{"compound": "rhombohedral Na2MnCl6", "space_group": "#148", "method": "DFT-r2SCAN", "largest local moment [μB]": 2.91, "volume magnetization μ0M [T]": 0.00, "min(E_non-FM) − EFM [meV per magnetic atom]": 0.0}
{"compound": "tetragonal HfRu2Si2", "space_group": "#139", "method": "DFT-r2SCAN", "V/N [A^3/atom]": 15.3}
{"compound": "RuAsTe", "space_group": "P21/c", "method": "DFT-r2SCAN", "energy relative to the most stable decomposition products [meV per atom]": -50}
{"compound": "trigonal Li2LuYTe4", "space_group": "#164", "method": "r²SCAN+rVV10", "D_calc [g/cc]": 5.90, "energy relative to the most stable decomposition products [meV per atom]": 1, "cohesive energy per atom [eV/atom]": 4.27}
{"compound": "enargite-type copper(I) tetrathiophosphate", "method": "DFT-HSE06", "calculated minimum direct band gap [eV]": 2.52, "D_calc [g/cc]": 4.13, "energy relative to the most stable decomposition products [meV per atom]": -92}
{"compound": "orthorhombic WFeB", "space_group": "#62", "system": "no spin", "method": "DFT-r2SCAN", "V/N [A^3/atom]": 10.2}
{"compound": "orthorhombic CsMnHfAsS2", "space_group": "#63", "method": "DFT-r2SCAN", "ΔEf [eV/atom]": -1.31}
{"compound": "CsCu2I3", "space_group": "Cmcm", "method": "r²SCAN+rVV10", "D_calc [g/cc]": 5.19, "energy relative to the most stable decomposition products [meV per atom]": 4, "cohesive energy per atom [eV/atom]": 2.96, "lab value": "density = 5.01 g/cm³ (single crystal)"}
{"compound": "tetragonal TaPt2Zn", "space_group": "#139", "method": "DFT-r2SCAN", "largest local moment [μB]": 0.27, "volume magnetization μ0M [T]": 0.14, "spin polarization ratio at the Fermi energy (absolute value) [%]": 6, "min(E_non-FM) − EFM [meV per magnetic atom]": 9}
{"compound": "tetragonal NiIrP", "space_group": "#129", "method": "DFT-r2SCAN", "net spin moment [μB per atom]": 0.00}
{"compound": "SnHPO3", "space_group": "Cc", "method": "r²SCAN+rVV10", "area-normalized exfoliation energy [meV Å⁻²]": 21.4, "ionisation energy of a free-standing layer [eV]": 6.39, "2D magnetization M2D of a freestanding layer [μB per nm²]": 0, "calculated smallest direct bandgap minus fundamental bandgap of an isolated layer [eV]": 0.08, "calculated band gap increase from bulk to freestanding monolayer [eV]": 0.72}
{"compound": "NaClF2", "space_group": "R-3m", "method": "DFT-r2SCAN", "D_calc [g/cc]": 2.39, "energy relative to the most stable decomposition products [meV per atom]": 9, "cohesive energy per atom [eV/atom]": 2.77}
{"compound": "CeCu3Al6", "space_group": "Amm2", "method": "DFT-PBE", "net spin moment [μB per atom]": 0.08}
{"compound": "Rb5Co2O7", "space_group": "Fmm2", "method": "r²SCAN+U", "largest local moment [μB]": 2.84, "volume magnetization μ0M [T]": 0.04}
{"compound": "Na3Au", "space_group": "P63/mcm", "method": "DFT-PBE", "ΔEf [eV/atom]": -0.14}
{"compound": "GdFeSi", "space_group": "P4/nmm", "method": "r²SCAN+rVV10", "D_calc [g/cc]": 7.32, "energy relative to the most stable decomposition products [meV per atom]": 47, "cohesive energy per atom [eV/atom]": 5.21, "density of states at the Fermi level [per eV per atom]": 0.47}